Relaxed structures from a DFT study of the reaction H2O → OH* + H* (dissociative adsorption) on bare GaAs(110)

They can include metastable forms and reference structures, such as a clean host or a free molecule. Learned potentials proposed many of the starting structures, and made any amorphous part.

A slab (As30Ga30H2O), relaxed in r2SCAN+rVV10 with the first 24 atoms held:
63
Lattice="11.9803 0 0 0 11.2952 0 0 0 22.5" pbc="T T F"
As 1.997 1.584 6
As 5.99 1.583 6
As 9.984 1.584 6
As 1.997 7.231 6
As 5.99 7.231 6
As 9.984 7.231 6
Ga 0 0.397 6.671
Ga 3.993 0.396 6.671
Ga 7.987 0.396 6.671
Ga 0 6.044 6.671
Ga 3.993 6.044 6.671
Ga 7.987 6.044 6.671
Ga 1.996 2.787 8.159
Ga 5.99 2.787 8.159
Ga 9.984 2.787 8.159
As 0 4.211 8.239
As 3.993 4.21 8.239
As 7.987 4.21 8.239
Ga 1.997 8.434 8.158
Ga 5.99 8.434 8.159
Ga 9.984 8.434 8.158
As 0 9.858 8.238
As 3.993 9.858 8.238
As 7.987 9.858 8.238
As 1.996 1.417 10.221
As 5.991 1.417 10.221
As 9.984 1.425 10.232
Ga -0.001 5.652 10.234
Ga 3.993 5.665 10.214
Ga 7.988 5.652 10.233
As 1.993 7.089 10.236
As 5.994 7.089 10.237
As 9.984 7.091 10.239
Ga 3.993 11.277 10.24
Ga 7.988 11.283 10.239
Ga 11.979 11.283 10.238
As 0.003 4.214 12.226
As 3.993 4.235 12.173
As 7.984 4.214 12.226
As 3.993 9.836 12.239
As 0.016 9.859 12.245
As 7.971 9.859 12.245
Ga 2.014 2.805 12.255
Ga 5.973 2.805 12.255
Ga 9.984 2.798 12.288
Ga 2 8.398 12.345
Ga 5.986 8.398 12.345
Ga 9.983 8.45 12.317
Ga 3.993 0.389 13.778
Ga 8.003 0.412 13.797
Ga 11.964 0.412 13.797
Ga 0.004 6.046 13.805
Ga 7.982 6.046 13.804
Ga 3.993 5.849 13.994
As 2.006 1.599 14.426
As 5.98 1.599 14.426
As 9.983 1.617 14.471
As 2.009 7.191 14.487
As 5.978 7.191 14.487
As 9.983 7.23 14.463
H 3.224 3.78 15.443
H 4.762 3.777 15.44
O 3.994 4.375 15.529

A slab (As30Ga30H2O), relaxed in r2SCAN+rVV10 with the first 24 atoms held:
63
Lattice="11.9803 0 0 0 11.2952 0 0 0 22.5" pbc="T T F"
As 1.997 1.584 6
As 5.99 1.583 6
As 9.984 1.584 6
As 1.997 7.231 6
As 5.99 7.231 6
As 9.984 7.231 6
Ga 0 0.397 6.671
Ga 3.993 0.396 6.671
Ga 7.987 0.396 6.671
Ga 0 6.044 6.671
Ga 3.993 6.044 6.671
Ga 7.987 6.044 6.671
Ga 1.996 2.787 8.159
Ga 5.99 2.787 8.159
Ga 9.984 2.787 8.159
As 0 4.211 8.239
As 3.993 4.21 8.239
As 7.987 4.21 8.239
Ga 1.997 8.434 8.158
Ga 5.99 8.434 8.159
Ga 9.984 8.434 8.158
As 0 9.858 8.238
As 3.993 9.858 8.238
As 7.987 9.858 8.238
As 1.996 1.427 10.229
As 5.992 1.418 10.22
As 9.99 1.431 10.232
Ga 7.986 5.648 10.234
Ga 11.979 5.648 10.236
Ga 3.989 5.655 10.226
As 1.992 7.084 10.236
As 5.99 7.083 10.233
As 9.981 7.085 10.236
Ga 0.003 11.285 10.237
Ga 3.989 11.285 10.234
Ga 7.995 11.293 10.231
As 0.004 4.213 12.232
As 3.99 4.223 12.195
As 7.983 4.214 12.231
As 0.012 9.849 12.232
As 3.989 9.839 12.225
As 7.98 9.873 12.233
Ga 2.004 2.792 12.289
Ga 5.974 2.799 12.258
Ga 9.983 2.798 12.295
Ga 2.002 8.399 12.337
Ga 5.995 8.429 12.312
Ga 9.983 8.446 12.309
Ga 3.957 0.381 13.775
Ga 7.995 0.416 13.798
Ga 11.968 0.394 13.787
Ga 0.024 6.044 13.811
Ga 7.998 6.059 13.794
Ga 4.025 5.882 13.965
As 5.955 1.582 14.421
As 1.983 1.588 14.455
As 9.984 1.604 14.468
As 2.028 7.197 14.482
As 6.002 7.237 14.451
As 9.999 7.234 14.461
H 4.69 3.668 15.317
O 4.238 4.495 15.586
H 4.788 4.875 16.282

A slab (As30Ga30H2O), relaxed in r2SCAN+rVV10 with the first 24 atoms held:
63
Lattice="11.9803 0 0 0 11.2952 0 0 0 22.5" pbc="T T F"
As 1.997 1.584 6
As 5.99 1.583 6.001
As 9.984 1.584 6
As 1.997 7.231 6
As 5.99 7.231 6
As 9.984 7.231 6
Ga 0 0.397 6.671
Ga 3.993 0.396 6.671
Ga 7.987 0.396 6.671
Ga 0 6.044 6.671
Ga 3.993 6.044 6.671
Ga 7.987 6.044 6.671
Ga 1.996 2.787 8.159
Ga 5.99 2.787 8.159
Ga 9.984 2.787 8.159
As 0 4.211 8.239
As 3.993 4.21 8.238
As 7.987 4.21 8.238
Ga 1.997 8.434 8.158
Ga 5.99 8.434 8.159
Ga 9.984 8.434 8.158
As 0 9.858 8.238
As 3.994 9.858 8.238
As 7.987 9.858 8.238
As 1.996 1.416 10.221
As 5.991 1.417 10.221
As 9.984 1.425 10.232
Ga -0.001 5.652 10.234
Ga 3.993 5.665 10.214
Ga 7.988 5.652 10.232
As 1.993 7.089 10.236
As 5.994 7.089 10.237
As 9.984 7.091 10.238
Ga 3.994 11.277 10.239
Ga 7.988 11.283 10.238
Ga 11.979 11.282 10.238
As 0.003 4.214 12.226
As 3.993 4.235 12.173
As 7.984 4.214 12.225
As 3.994 9.836 12.238
As 0.016 9.859 12.245
As 7.971 9.859 12.245
Ga 2.014 2.805 12.255
Ga 5.973 2.805 12.255
Ga 9.984 2.797 12.288
Ga 2 8.398 12.345
Ga 5.986 8.398 12.345
Ga 9.984 8.45 12.317
Ga 3.994 0.389 13.777
Ga 8.003 0.411 13.797
Ga 11.964 0.412 13.797
Ga 0.004 6.046 13.805
Ga 7.982 6.045 13.804
Ga 3.993 5.848 13.994
As 2.007 1.599 14.426
As 5.981 1.599 14.427
As 9.984 1.617 14.471
As 2.009 7.191 14.486
As 5.978 7.19 14.487
As 9.983 7.229 14.463
H 3.224 3.777 15.44
H 4.762 3.779 15.443
O 3.992 4.375 15.529

A slab (As30Ga30H2O), relaxed in r2SCAN+rVV10 with the first 24 atoms held:
63
Lattice="11.9803 0 0 0 11.2952 0 0 0 22.5" pbc="T T F"
As 1.997 1.584 6
As 5.99 1.583 6
As 9.984 1.584 6
As 1.997 7.231 6
As 5.99 7.231 6
As 9.984 7.231 6
Ga 0 0.397 6.671
Ga 3.993 0.396 6.671
Ga 7.987 0.396 6.671
Ga 0 6.044 6.671
Ga 3.993 6.044 6.671
Ga 7.987 6.044 6.671
Ga 1.996 2.787 8.159
Ga 5.99 2.787 8.159
Ga 9.984 2.787 8.159
As 0 4.211 8.239
As 3.993 4.21 8.239
As 7.987 4.21 8.239
Ga 1.997 8.434 8.158
Ga 5.99 8.434 8.159
Ga 9.984 8.434 8.158
As 0 9.858 8.238
As 3.993 9.858 8.238
As 7.987 9.858 8.238
Ga 0 0.005 10.233
Ga 3.997 0.003 10.233
As 1.998 1.44 10.242
As 5.998 1.428 10.226
As 9.976 1.428 10.227
Ga 4.01 5.633 10.245
Ga 7.98 5.639 10.241
Ga 11.971 5.648 10.229
As 2.002 7.059 10.205
As 5.991 7.079 10.228
As 9.977 7.077 10.234
Ga 7.987 11.282 10.235
As 7.975 4.223 12.248
As 11.977 4.182 12.205
As 4.007 4.257 12.243
Ga 2.01 8.484 12.197
As 7.969 9.848 12.23
As 4.018 9.86 12.233
As 11.974 9.86 12.23
Ga 2.046 2.801 12.32
Ga 5.964 2.797 12.283
Ga 9.962 2.782 12.293
Ga 5.987 8.383 12.327
Ga 9.976 8.44 12.298
Ga 0.008 0.413 13.785
Ga 3.982 0.409 13.796
Ga 7.986 0.396 13.787
Ga 11.817 5.967 13.792
Ga 7.957 6.059 13.832
As 2.037 6.942 14.123
Ga 4.207 5.632 14.277
As 5.987 1.588 14.446
As 1.993 1.597 14.48
As 9.981 1.586 14.455
As 6.002 7.266 14.501
As 9.953 7.262 14.493
H 1.849 7.902 15.273
O 3.921 4.604 15.734
H 4.534 3.862 15.79

A slab (As30Ga30H2O), relaxed in r2SCAN+rVV10 with the first 24 atoms held:
63
Lattice="11.9803 0 0 0 11.2952 0 0 0 22.5" pbc="T T F"
As 1.997 1.584 6
As 5.99 1.583 6.001
As 9.984 1.584 6
As 1.997 7.231 6
As 5.99 7.231 6
As 9.984 7.231 6
Ga 0 0.397 6.671
Ga 3.993 0.396 6.671
Ga 7.987 0.396 6.671
Ga 0 6.044 6.671
Ga 3.993 6.044 6.671
Ga 7.987 6.044 6.671
Ga 1.996 2.787 8.159
Ga 5.99 2.787 8.159
Ga 9.984 2.787 8.159
As 0 4.211 8.239
As 3.993 4.21 8.238
As 7.987 4.21 8.238
Ga 1.997 8.434 8.158
Ga 5.99 8.434 8.159
Ga 9.984 8.434 8.158
As 0 9.858 8.238
As 3.994 9.858 8.238
As 7.987 9.858 8.238
Ga 4.002 0.002 10.233
Ga 11.977 0.007 10.231
As 1.999 1.435 10.236
As 5.999 1.431 10.229
As 9.973 1.427 10.226
Ga 4.011 5.633 10.247
Ga 7.981 5.638 10.242
Ga 11.971 5.647 10.228
As 2.003 7.06 10.204
As 5.991 7.078 10.231
As 9.979 7.077 10.233
Ga 7.983 11.28 10.236
As 11.975 4.182 12.203
As 4.01 4.253 12.245
Ga 2.005 8.486 12.196
As 7.969 9.84 12.226
As 4.017 9.857 12.232
As 11.975 9.869 12.231
Ga 2.045 2.801 12.303
Ga 5.967 2.789 12.297
Ga 9.962 2.78 12.292
As 7.974 4.221 12.25
Ga 5.984 8.379 12.331
Ga 9.978 8.441 12.297
Ga 0.002 0.422 13.789
Ga 4.018 0.405 13.793
Ga 7.982 0.387 13.783
Ga 11.814 5.978 13.778
Ga 7.956 6.054 13.838
As 2.037 6.938 14.111
Ga 4.236 5.625 14.276
As 2.012 1.586 14.457
As 6.005 1.593 14.467
As 9.977 1.587 14.456
As 6.005 7.269 14.508
As 9.951 7.263 14.49
H 1.834 7.898 15.26
H 3.526 3.875 15.686
O 4.137 4.616 15.765
